Simulation summary

Q: What does PBEsol give for C4 N1 Na4 P3 (Fmm2, #42) (remark: doubtful: the cell and its end members may not have kept one structure)?
A: The mixing energy relative to NaCN and NaCP in the Pmmn structure is 46.60 meV atom⁻¹.